Simulation summary

AM05 run on ordered LiTa0.5Nb0.5S3 [R3, rhombohedral] finished: mean atomic volume = 19.3 A^3/atom